At the RPBE level, AuCuSn8 (C222) shows a V/N of 26.7 Å³ per atom.
At the PET-OMat-S (machine-learned potential) level, Mg3STe2 (C2/m) shows a V/N of 23.7 Å³ per atom.
According to PBE+D3(BJ), ordered ReMoS2.5Se1.5 (Pm) has a V/N of 17.9 Å³ per atom.
At the r²SCAN level, CdLiPd6 (P4/mmm) shows a V/N of 15.1 Å³ per atom.
According to rev-vdW-DF2, In2TeS (Pmn21) has a V/N of 28.7 Å³ per atom.
According to SevenNet-0 (machine-learned potential), ordered CdSi0.5Ge0.5As2 (I-4) has a V/N of 25.7 Å³ per atom.
At the GGA-PBE level, AgCrK3O8Se (P3m1) shows a V/N of 17.0 Å³ per atom.
At the MACE-MPA-0 (machine-learned potential) level, LaSi2 (lanthanum disilicide) (Fddd) shows a V/N of 21.4 Å³ per atom.
At the MACE-MPA-0+D3(BJ) (machine-learned potential) level, CrF4Li (P2/m) shows a V/N of 11.3 Å³ per atom.
At the MACE-MPA-0 (machine-learned potential) level, FeNi2Ti2Zr (P2_1/m) (remark: doubtful) shows a V/N of 14.5 Å³ per atom.
According to GGA-PBE, BaPbS2O8 (Pmc21) has a V/N of 14.7 Å³ per atom.
At the PET-OMat-S (machine-learned potential) level, AgRu (P-6m2) shows a V/N of 15.6 Å³ per atom.